DFT results

TlInCl6 in C2/m was studied in r²SCAN+rVV10, where its formation energy per atom equals -1.17 eV/atom.

Within PBE0, rock-salt zinc oxide is found to have a formation energy per atom of -1.42 eV/atom. Measurements on ZnO (zincite, P63mc) find a formation enthalpy of -348.3 kJ/mol (298 K).